DFT results

Within PBEsol+SOC, HfTa2TiO8 in P2/m is found to have an average DOS within approximately ±0.4 eV of the Fermi level of 0.414 states/eV per atom, a largest on-site spin moment of 0.813 μ_B and a maximum absolute m_orb over all atomic sites of 0.046 μ_B.